formula & symmetry & case & method & remark & result \\
\hline
hydroxylated hexagonal La2O3(0001), with 10.0 OH per nm² & - & reaction O-H* + Ti(NMe2)4 → O-Ti(NMe2)3* + HNMe2 (first ligand exchange), 1.20 nm² cell & ωB97M-V//r2SCAN+rVV10 & not checked against measurements & reactant adsorption energy (negative if bound) -1.30 eV; E_rxn (separated products vs. separated reactants) -1.71 eV; reaction energy at the most stable site found, from separated reactants to separated products -1.93 eV; reaction energy from separated reactants to adsorbed products, before desorption -1.96 eV; energy needed to release the adsorbed product into the gas phase 0.25 eV \\
α-quartz SiO2(0001) with 9.7 geminal silanols per nm², after adding 2.8 HCl per nm² & - & one impact of a neutral 25 eV Ar atom, incident along the normal, on a line that passes 1.88 Å from Cl 2.1 Å above the top and 0.48 Å from H 0.6 Å above the top, slab at 0 K, at the moment of the greatest force on the projectile & r2SCAN molecular dynamics & one trajectory, not a mean & force F exerted on the projectile 19.3 eV/Å; distance r from the incident particle to the nearest O atom 1.74 Å; depth z of the projectile (z = 0 at the topmost host atom, z > 0 below) -1.31 Å \\
Ga vacancy plus 3 H near the interface of Al₂O₃ on GaN(0001) & - & 0.8 Å deep in GaN, interface 1, Ga-face (0001) GaN/Al₂O₃ & HSE06 & one site in one model; a metastable level; this method missed its lab check & (+1/0) charge transition level above the VBM of GaN 0.35 eV \\
hawleyite (CdS) & - & Gd incorporated on the Cd sublattice, μ_i = μ_i(pure element) for every species & HSE06 & the guest's 4f shell is frozen; not checked against measurements & defect formation energy E^f for a mid-gap Fermi level -3.37 eV; favored charge state for the Fermi level at the gap center 1 e; E_form at the VBM (q = +1) -4.42 eV \\
β-Si₃N₄ & No. 176 & Ir at an interstitial site, charge +1, spin 1, about S6 symmetry, nucleus: Ir with 6 N at 2.46 Å and 6 Si at 2.81 Å, part of the defect and with the most spin & r2SCAN on HSE06 geometries & - & net unpaired spin inside the atomic Voronoi polyhedron 1.532 electrons \\
Ga3≡N• dangling bond near the SiO₂/polar GaN interfaces & - & 0.9 Å into the GaN from interface 2, the N face, (000-1), of GaN against SiO2, total charge 0, reaction: N-H + H′2 → N-H′ + HH′ & r2SCAN + transition-state theory with a kT/h prefactor & one path at one site in one model; not checked against measurements & lg(k_f/s⁻¹), ZPE-corrected, at 125 °C -18.2; lg(k_f/s⁻¹), ZPE-corrected, at 400 °C -5.3; log10 k_r (s⁻¹, ZPE-corrected, T = 125 °C) -18.2; log10 k_r (s⁻¹, ZPE-corrected, T = 400 °C) -5.3 \\
monoclinic ZrO2 & P21/c & Ge on Zr's site next to Si on Zr's site, charge 0, atom: O with 1 Si at 1.67 Å and 2 Zr at 2.34 to 2.38 Å, 1.7 Å from the defect & HSE06 ΔSCF on r2SCAN geometries & such values missed their lab check & O 1s binding energy shift with respect to the corresponding site in the pristine bulk 0.21 eV; O 1s core-level shift with respect to the site-averaged pristine bulk value 0.45 eV \\
aqueous half-reaction [TiOF(OH)₃]²⁻ + H⁺ + e⁻ ⇌ [TiF(OH)₄]²⁻ & - & - & LC-ωPBE-D3(BJ)/SMD//B3LYP-D4 with no outer waters & the same calculation in ωB97M-V/SMD missed its lab check; the method's mean absolute error on like measurements is 0.44 V & E⁰ vs. standard hydrogen electrode -0.56 V \\
clean β-Ga₂O₃(010) slab & - & surface Ga atom (bonded to 3 O, and to S of the adsorbate; level with the adsorbate-free surface's top heavy atom; one of 2 alike) beside reacted H2S (split into SH (on Ga) and H (on O)), adsorbate coverage of 0.73 per nm² & r2SCAN ΔSCF on r2SCAN+rVV10 geometries & its lab check passed, but had no case like this; the surface is metastable, as it has a lower form; its calibration, in a metal, may not carry over; other products may be lower & Ga 2p3/2 core-level binding energy (CLBE, from the surface's pre-adsorption vacuum level, aligned to one measured peak) 1123.05 eV \\
zincite (ZnO) & - & Ir incorporated on the Zn sublattice, charge +2, spin 1/2, about Cs symmetry, nucleus: Ir with 5 O at 1.92 to 2.07 Å, part of the defect and with the most spin & DD-PBE0 on HSE06 geometries & sensitive to the k-mesh & net unpaired spin inside the atomic Voronoi polyhedron 0.636 electrons \\
product complex of the gas-phase abstraction Ru(acac)3 + OH → Ru(CH3C(O)CHC(CH2)O)(acac)2 + H2O & - & triplet; acac: acetylacetonate & PBE0-D3(BJ)//ωB97X-D3(BJ) & not checked against measurements & ΔH_298 with respect to the isolated reactants -137.5 kJ mol⁻¹ \\
bare MgO(100) & - & etch step NF3(g) → F (on 1 Mg) + NF2 (on 3 Mg and 1 O), with the surface's O-Mg and Mg-O parted (NF3 breaking its N-F bond), 1.41 nm² cell & r2SCAN+rVV10 & charges from the smooth valence density & overall Bader (AIM) charge on the atoms of gas-phase origin at the TS geometry -0.48 e; total Bader charge of the gas-derived atoms in the adsorbed product state -1.00 e \\
reaction Rh(CH₂CHCH₂)₃(g) + Si₂Cl₆(g) → Rh(CH₂CHCH₂)₂(SiCl₃)(g) + SiCl₃CH₂CHCH₂(g) & - & - & PBE0-D3(BJ)//ωB97X-D3(BJ) & not checked against measurements & enthalpy change from reactants to products at 298 K -100.6 kJ mol⁻¹ \\
the reaction HCOOH* → HCO* + OH* on Rh(111) precovered with 1.3 hfac per nm² & - & 1.57 nm² cell, hfac: hexafluoroacetylacetonate & rev-vdW-DF2 & this method missed its lab check on clean surfaces' barriers; the barrier may be too high, as the path starts above the reactants' lowest state; any barrier to entering the layer is left out & transition-state energy referenced to the vapor-phase reactant -0.31 eV \\
O(2×1)/Mo(110) with threefold-hollow adsorption at θ_O = 0.5 & - & C atom (in C6H14N; bonded to H, N and 2 C; C-N 1.50 Å, C-C 1.53 Å) of the adsorbed product of the step SiH3(NiPr2) → SiH3* + NiPr2*, adsorbate coverage of 0.89 per nm² & RPBE ΔSCF on r2SCAN+rVV10 geometries & not checked against measurements; the product may have lower forms & core-level C 1s binding-energy shift (relative to C bonded to H, N and 2 C in gaseous SiH3(NiPr2), after adding the adsorbate-free surface's work function) -1.27 eV \\
bare Pd(111) following chlorine adsorption, 1.3 × 10¹⁴ cm⁻² Cl added & - & removal of one surface atom as Pd(g), surface unit cell of 0.79 nm² & RPBE//r2SCAN+rVV10 & not checked against measurements; an upper bound; its electronic state is in doubt; r2SCAN+rVV10's magnetism here may be an artefact & lowest removal energy found among the sites, with any ligands supplied by the surface 3.69 eV \\
Si(001)/SiO₂ interface, model 2 & - & Si dangling bond (backed by three Si, a centre of the Pb family) with added H near the interface, located in Si, interface 2 at a distance of 1.3 Å & r2SCAN & one site in one model; a lower structure may be missing; the same calculation in HSE06 missed its lab check & energy gained on binding H from an interstitial site 7.0 Å deep in the Si (positive if bound), with E_F at the Si valence-band maximum 2.11 eV; energy gained on trapping H from an interstitial site 7.0 Å deep in the Si with E_F at Si midgap 2.48 eV; energy released on capture of an interstitial H atom from 7.0 Å inside the Si (E_C − E_F = 0 in Si) 2.16 eV \\
Si₂N₂O (amorphous, surface groups per nm²: 1.7 NH₂, 3.4 OH, 3.4 NH) & - & etch step (*O)SiF3 + HCl(g) → *OH + SiClF3(g) (HCl breaking the last Si-O back bond; once the site has reacted with 2 HF; the site also has a dative bond to *NH2), reacting Si with initial Si–F 1.64, 1.64, 1.67 Å, Si–N 1.75 Å and Si–O 1.77 Å, 1.77 Å bond cleaved, 1.18 nm² supercell & rev-vdW-DF2//r2SCAN+rVV10 & r2SCAN+rVV10 missed its lab check on barriers; a higher saddle may lie on the way; its edge-sharing tetrahedra may be unusually reactive; one patch of a glass that a learned potential made; one site of one small amorphous model; the by-product is still bonded; the reference surface relaxed to a lower form; the surface is metastable, as it has a lower form & ΔE‡_rev (adsorbed products → TS) 1.77 eV \\
reaction AlCl₃* → AlCl₂* + Cl* on Al-terminated Al₃Ti(110) precovered with 3.6 CH₃CH(CH₃)O per nm² & - & 1.4 nm² surface supercell & r2SCAN+rVV10//rev-vdW-DF2 & the same calculation in rev-vdW-DF2 missed its lab check on clean surfaces' barriers; the layer rearranges into a higher form than its reference, and a lower one may exist; no saddle was found on the path & E_a,app along the proposed path (gas-phase reactant as reference) -1.94 eV; change in peak energy of the proposed reaction pathway from the clean surface, both referenced to the gas phase -0.09 eV \\
clean C54-TiSi₂(001) slab & - & Cl atom (in CH3AlCl2; bonded to Al, and to Ti of the surface; one of 2 alike) of reacted AlMeCl2 (inserted into a surface bond), adsorbate coverage of 0.64 per nm² & RPBE ΔSCF on r2SCAN+rVV10 geometries & its lab check passed, but had no case like this; the thin slab distorts; the surface is metastable, as it has a lower form; other products may be lower & Cl 2p3/2 binding energy (referenced to the Fermi level, calibrated to one measured line) 199.17 eV \\
amorphous Zr2Al2O7 & - & reaction Zr-O + H2 → Zr-H + H-O of one molecule with one Zr-O bond, at one 2 Å bond picked for a low product, with the attacked Zr bonded to 6 O, and the leaving O to 3 Zr at angles of 103° and 126° to the bond & transition-state theory on r2SCAN+rVV10 & not checked against measurements; a learned potential made the glass; other bonds change too; the search is unsure in glasses with a metal; includes the molecule's move from another atom, where it may react more easily; the attacked bond doesn't fully break; no tunnelling or back reaction & log10(k/s⁻¹) at 400 °C, with the molecule already next to the bond 9.1; log10(k/s⁻¹) at 900 °C, with the molecule already next to the bond 10.7 \\
bare anatase TiO2(101) & - & band of the Mo-O stretch of O bonded to Mo and two Ti (one mode per cell) at the reacting site before the step MoO2Cl* → MoO2* + Cl* (earlier: MoO2Cl2 dissociates at its bond to Cl), 1.2 nm² cell & rev-vdW-DF2 & not checked against measurements & infrared intensity per cell for polarization perpendicular to the surface 60 km/mol \\
MoBr₄ on Mo₃Si(110) with Si termination and an H precoverage of 14.8 per nm² & - & 1.35 nm² surface supercell & rev-vdW-DF2 & this method missed its lab check on clean surfaces; the layer rearranges into a higher form than its reference, and a lower one may exist; an adsorbed state may be short-lived & adsorption energy E_ads (negative = bound) -3.07 eV \\
N on Si's site with added H near the interface of pseudomorphic Si0.75Ge0.25 on Si(001) & - & located in Si, interface 1 at a distance of 7.2 Å & HSE06 & one site in one model; not checked against measurements & binding energy (positive if bound) relative to interstitial H 6.8 Å into the Si (Fermi level at the VBM of Si0.75Ge0.25) 1.58 eV; binding energy (positive if bound) relative to interstitial H 6.8 Å into the Si (Fermi level at mid-gap of Si0.75Ge0.25) 2.23 eV; binding energy (positive if bound) relative to interstitial H 6.8 Å into the Si (Fermi level at the CBM of Si0.75Ge0.25) 1.62 eV \\
In monomer on Al(110) & - & - & transition-state theory on PBEsol with r2SCAN+rVV10's prefactor & the same calculation in r2SCAN+rVV10 missed its lab check on barriers; the prefactor is assumed, and may be tenfold off & exchange rate per path with a surface atom at 25 °C 820 s⁻¹; exchange rate per path with a surface atom at 100 °C 62000 s⁻¹; exchange rate per path with a surface atom at 250 °C 8.6e+06 s⁻¹; exchange rate per path with a surface atom at 400 °C 1.3e+08 s⁻¹ \\
RhSi & No. 62 & Al hopping between interstitial positions, lattice parameters b < a < c & RPBE on r2SCAN geometries & not checked against measurements & E_m along [010] 0.27 eV; in-plane migration barrier, (100) plane 0.57 eV; barrier to long-range 3D migration 1.41 eV; solution energy at the highest saddle point, relative to bulk Al 2.08 eV; energy of the true interstitial relative to the lowest-energy configuration, in which it occupies a host site 0.09 eV; direct interstitial hopping barrier (no intermediate substitutional configuration) 1.88 eV \\
4H-SiC(0001), with one H on each top Si atom & - & etch step (*C)Si(OH)3 + H2O(g) → *CH + Si(OH)4(g) (H2O breaking the last Si-C back bond; once the site has reacted with 2 H2O), 0.98 nm² cell & RPBE//r2SCAN+rVV10 & r2SCAN+rVV10 missed its lab check on barriers; on the hexagonally stacked one of this polytype's two terraces & forward barrier from the adsorbed state 1.53 eV; barrier height relative to the separated reactants 1.32 eV \\
a-GaZnO (Ga:Zn = 1:2) & - & O atom (bonded to 4 Zn; 2.97 Å from the defect) at an O vacancy with one H 2.8 Å away (charge -1; as H on metal; the missing O was bonded to 3 Ga; the metals nearest to the vacant site are Ga at 1.5 Å, Ga at 1.6 Å, Ga at 2.5 Å, Zn at 3.3 Å and Zn at 3.7 Å) & LAK on r2SCAN geometries & such values missed their lab check; a learned potential made the glass; metals trap two of the electrons, and in HSE06 such forms are almost never as stable as charge +1 & ¹⁷O QCC (C_Q) -1.70 MHz \\
α-As₂Se₃ & - & I incorporated on the Se sublattice, 4e position, CN = 2 (As), average neighbour distance 2.43 Å & r2SCAN+rVV10 with HSE06 band edges & this method missed its lab check & (+/0) charge transition level above the VBM 1.08 eV; donor ionization energy (+/0) 0.92 eV \\
amorphous InGaZnO_x (In/Ga/Zn molar ratio 2/1/3) & - & O atom (bonded to 1 Ga and 2 Zn; 2.60 Å from the defect) at interstitial H (charge +1; as a hydroxyl; nearest metals In at 2.5 Å, In at 2.7 Å, In at 2.8 Å, Zn at 2.9 Å and Zn at 3.1 Å) & LAK on r2SCAN geometries & such values missed their lab check; a learned potential made the glass & ¹⁷O QCC (C_Q) 3.92 MHz \\
Al(CH₃)₃ adsorbed on Al-terminated γ-TiAl(110) precovered with 17.5 F per nm² & - & 1.37 nm² surface supercell & rev-vdW-DF2 & the surface itself rearranges; an adsorbed state may be short-lived; the layer has a lower arrangement that the search missed; the search may have missed a lower arrangement of the layer; may include a further rebuilding of the surface & q_ads (Bader) 0.05 e; change in work function due to adsorption 0.71 eV; highest harmonic wavenumber of the adsorbate 2997 1/cm \\
clean Ir(111) & - & band of the Ir-F stretch of F bonded to Ir (one mode per cell) at the reacting site before the step F* + H* → HF (earlier: HF dissociates at a bond to H), 1.0 nm² supercell & rev-vdW-DF2 & - & d_avg of the bonds involved in the stretching mode 1.968 Å \\